crystal & space group & method & result \\
\hline
Ti2MnSi2 & P4/mbm & r2SCAN & average Bader volume per Ti atom 10.5 Å^3; average Bader volume per Mn atom 14.5 Å^3; average Bader volume per Si atom 18.5 Å^3 \\
RbNa2Ag3As2 & R-3m & r²SCAN+rVV10 & average Bader volume per Rb atom 27.3 Å^3; average Bader volume per Na atom 10.7 Å^3; average Bader volume per Ag atom 24.7 Å^3; average Bader volume per As atom 35.7 Å^3 \\
HfZrTiNi2Pd2As4 & Pm & r2SCAN & average Bader volume per Hf atom 13.6 Å^3; average Bader volume per Zr atom 13.5 Å^3; average Bader volume per Ti atom 10.7 Å^3; average Bader volume per Ni atom 13.1 Å^3; average Bader volume per Pd atom 18.0 Å^3; average Bader volume per As atom 20.6 Å^3 \\
La5BiTe4 & I4/mmm & r²SCAN+rVV10 & average Bader volume per La atom 24.9 Å^3; average Bader volume per Bi atom 45.4 Å^3; average Bader volume per Te atom 43.1 Å^3 \\
BaSrNb4O12 (SBN50) & P4/mmm & r2SCAN & average Bader volume per Ba atom 20.6 Å^3; average Bader volume per Sr atom 15.9 Å^3; average Bader volume per Nb atom 8.9 Å^3; average Bader volume per O atom 14.5 Å^3 \\
AuSnGeAs & R3m & r²SCAN+rVV10 & average Bader volume per Au atom 28.6 Å^3; average Bader volume per Sn atom 25.1 Å^3; average Bader volume per Ge atom 19.8 Å^3; average Bader volume per As atom 27.4 Å^3 \\
RbTl2VSe4 & I-42m & r²SCAN+rVV10 & average Bader volume per Rb atom 26.4 Å^3; average Bader volume per Tl atom 30.8 Å^3; average Bader volume per V atom 10.9 Å^3; average Bader volume per Se atom 35.6 Å^3 \\
Y3Ir2Ge2 & Pbcm & r2SCAN & average Bader volume per Y atom 16.1 Å^3; average Bader volume per Ir atom 26.7 Å^3; average Bader volume per Ge atom 22.5 Å^3 \\
Co2MnTe6 & C2/m & r²SCAN+rVV10 & average Bader volume per Co atom 11.9 Å^3; average Bader volume per Mn atom 11.9 Å^3; average Bader volume per Te atom 30.8 Å^3 \\
beta-iron(II) molybdate & - & r²SCAN+U & average Bader volume per Fe atom 9.6 Å^3; average Bader volume per Mo atom 10.9 Å^3; average Bader volume per O atom 15.4 Å^3 \\
Zr6Co5Rh & Cmmm & r2SCAN & average Bader volume per Zr atom 14.3 Å^3; average Bader volume per Co atom 18.4 Å^3; average Bader volume per Rh atom 23.1 Å^3 \\
Sm3Ru & Pnma & r2SCAN & average Bader volume per Sm atom 26.4 Å^3; average Bader volume per Ru atom 33.5 Å^3 \\
Zr4Ni3Pd & Pmm2 & r2SCAN & average Bader volume per Zr atom 14.7 Å^3; average Bader volume per Ni atom 18.9 Å^3; average Bader volume per Pd atom 22.4 Å^3 \\
NaNpCl6 & C2/m & r²SCAN+rVV10 & average Bader volume per Na atom 9.3 Å^3; average Bader volume per Np atom 16.9 Å^3; average Bader volume per Cl atom 32.9 Å^3 \\
TmMgGa & P-62m & r2SCAN & average Bader volume per Tm atom 18.6 Å^3; average Bader volume per Mg atom 7.4 Å^3; average Bader volume per Ga atom 38.8 Å^3 \\
MgGa2SnO6 & R3 & r2SCAN & average Bader volume per Mg atom 4.7 Å^3; average Bader volume per Ga atom 7.3 Å^3; average Bader volume per Sn atom 9.9 Å^3; average Bader volume per O atom 12.5 Å^3 \\
ScZr2AlN & P4/mmm & r2SCAN & average Bader volume per Sc atom 11.4 Å^3; average Bader volume per Zr atom 17.1 Å^3; average Bader volume per Al atom 28.6 Å^3; average Bader volume per N atom 12.7 Å^3 \\
Ta4AuZnC2 & P-6m2 & r2SCAN & average Bader volume per Ta atom 13.5 Å^3; average Bader volume per Au atom 21.9 Å^3; average Bader volume per Zn atom 17.8 Å^3; average Bader volume per C atom 11.1 Å^3 \\
C8H10N4Se2 & C2/c & r²SCAN+rVV10 & average Bader volume per C atom 9.5 Å^3; average Bader volume per H atom 6.2 Å^3; average Bader volume per N atom 13.4 Å^3; average Bader volume per Se atom 30.0 Å^3 \\
Cs2Gd6N2Te7 & C2/m & r²SCAN+rVV10 & average Bader volume per Cs atom 40.2 Å^3; average Bader volume per Gd atom 18.3 Å^3; average Bader volume per N atom 16.2 Å^3; average Bader volume per Te atom 48.9 Å^3 \\
V5Pt4Ga & P4/mmm & r2SCAN & average Bader volume per V atom 10.3 Å^3; average Bader volume per Pt atom 18.6 Å^3; average Bader volume per Ga atom 16.6 Å^3 \\
InCrSn2Cl8 & P-1 & r²SCAN+U+rVV10 & average Bader volume per In atom 30.7 Å^3; average Bader volume per Cr atom 9.1 Å^3; average Bader volume per Sn atom 23.7 Å^3; average Bader volume per Cl atom 28.5 Å^3 \\
La3Pd8Ag & R3m & r2SCAN & average Bader volume per La atom 20.5 Å^3; average Bader volume per Pd atom 18.7 Å^3; average Bader volume per Ag atom 20.3 Å^3 \\
Sr2La2Cr3MoO12 & C2/m & r²SCAN+U & average Bader volume per Sr atom 15.4 Å^3; average Bader volume per La atom 17.3 Å^3; average Bader volume per Cr atom 7.4 Å^3; average Bader volume per Mo atom 9.1 Å^3; average Bader volume per O atom 11.8 Å^3 \\